Simulation summary

| compound | symmetry | system | method | result |
|---|---|---|---|---|
| C40 WSi2 | - | - | HSE06 hybrid DFT | least vertical distance from the electrons' band to the next, near its edge, in HSE06, up to 5 eV 0.68 eV |
| SrZn2O3 | Immm, orthorhombic | carriers: electrons | HSE06 hybrid DFT | least vertical distance from the electrons' band to the next, near its edge, in HSE06, up to 5 eV 2.97 eV |
| wolframite-type ScTaO4 | - | carriers: electrons | HSE06 hybrid DFT | least vertical distance from the electrons' band to the next, near its edge, in HSE06, up to 5 eV 0.01 eV |
| NbSeSCl2 | C2/m | carriers: electrons | HSE06 hybrid DFT | least vertical distance from the electrons' band to the next, near its edge, in HSE06, up to 5 eV 0.59 eV |
| normal spinel MgIn2S4 | - | - | HSE06 hybrid DFT | least vertical distance from the electrons' band to the next, near its edge, in HSE06, up to 5 eV 0.01 eV |
| In2TeS4 | C2/m, monoclinic | carriers: both | HSE06 hybrid DFT | least vertical distance from the electrons' band to the next, near its edge, in HSE06, up to 5 eV 1.20 eV; hole mass in HSE06, in the lightest direction 0.83 mₑ; hole mass in HSE06, in the heaviest direction 2.49 mₑ; assured density-of-states mass of the holes in HSE06 2.25 mₑ; complexity factor of the holes in HSE06 2.0; assured complexity factor of the holes in HSE06 2.0 |
| PtGeTe | P213, cubic | - | HSE06 hybrid DFT | least vertical distance from the electrons' band to the next, near its edge, in HSE06, up to 5 eV 0.00 eV |
| LuZnGaO4 | R3m, rhombohedral | - | HSE06 hybrid DFT | least vertical distance from the electrons' band to the next, near its edge, in HSE06, up to 5 eV 2.64 eV |